amorphous HfO2 surface bearing 6.7 OH groups per nm², reaction Mo(PhEt)2 → Mo(PhEt)* + PhEt (Mo(PhEt)2 = bis(ethylbenzene)molybdenum), 1.19 nm² slab cell, gas phase at 10 Pa by transition-state theory on r2SCAN+rVV10 (remark: this method missed its lab check on sticking probabilities; a lower path may exist; an approximate top, which may be no true saddle; crowded by its periodic images; its electronic state is in doubt; one patch of a glass that a learned potential made; the saddle covers only part of the step; with estimated vibrations) => Arrhenius activation energy of the reaction from the adsorbed state (250 °C) 2.06 eV, log10 of the prefactor of the reaction from the adsorbed state in s⁻¹ (250 °C) 11.9, log10 of the rate constant of the reaction from the adsorbed state in s⁻¹ (250 °C) -8.0, log10 of the reverse rate constant in s⁻¹ (250 °C) 4.4, log10 of the reaction probability per collision (250 °C) -13.5
clean (100) surface of TiN, reaction Ru(tmm)(CO)3 → Ru(tmm)(CO)2* + CO* (Ru(tmm)(CO)3 = tricarbonyl(trimethylenemethane)ruthenium) at a full inhibitor layer of phenylphosphonic acid (bound by PhPO3H2 → PC6H6O3* + ½ H2; 4.5 per nm²), 1.78 nm² slab cell, gas phase at 10 Pa by transition-state theory on rev-vdW-DF2//r2SCAN+rVV10 (remark: not checked against measurements; from a constrained structure, not a true saddle; its electronic state is in doubt; with estimated vibrations) => Arrhenius activation energy of the reaction from the adsorbed state (250 °C) 4.53 eV, log10 of the rate constant of the reaction from the adsorbed state in s⁻¹ (250 °C) -32.4